{"compound": "AgAuPbO2", "space_group": "C2/c", "method": "MACE-MPA-0 (machine-learned potential)", "B_0 [GPa]": 40}
{"compound": "In2ScB2N5", "space_group": "Cm", "method": "PET-MAD-S 1.6 (machine-learned potential)", "volume [Å^3/atom]": 10.6}
{"compound": "LiCdBN2", "space_group": "I-4m2", "method": "AM05+U", "Debye characteristic temperature from elastic data [K]": 322.9}
{"compound": "TiRuFe2", "space_group": "P4/mmm", "method": "revTPSS", "remark": "not the ground state; doubtful", "formation energy per atom [eV per atom]": -0.13}
{"compound": "BaSrAgBi", "space_group": "F-43m", "system": "+2% biaxial strain in the (111) plane", "method": "PBEsol", "volume [Å^3/atom]": 34.2}
{"compound": "La4Ga3", "space_group": "R-3", "method": "PET-OMAD-S (machine-learned potential)", "B_0 [GPa]": 53}
{"compound": "Mn2Pd5Co", "space_group": "P3m1", "method": "PBEsol", "total magnetic moment per atom [μB per atom]": 1.28}
{"compound": "SrLaGaO4", "space_group": "I4mm", "system": "on the lattice of SrLaAlO4", "method": "TPSS", "calculated bandgap energy [eV]": 3.28}
{"compound": "MgSnS2", "space_group": "P4/nmm", "system": "on the lattice of MgSnSe2", "method": "PBEsol", "R at 589 nm [%]": 37.63, "refractive index at 589 nm": 3.934, "refractive index at 193 nm": 1.933, "extinction coefficient at 193 nm": 1.775}
{"compound": "Al7N5P2", "space_group": "R3m", "method": "PET-OMat-S (machine-learned potential)", "formation energy per atom [eV per atom]": -0.95}
{"compound": "C8H6Se2", "space_group": "P21/c", "method": "r2SCAN+D3(BJ)", "remark": "doubtful: two programs disagree under rVV10", "m_e* [m0]": 2.25}
{"compound": "KPN2", "space_group": "Fd-3m", "method": "PET-MAD-S 1.6+D3(BJ) (machine-learned potential)", "frequency of the lowest Γ-point optical mode (negative values denote imaginary frequencies) [cm⁻¹]": -200.7}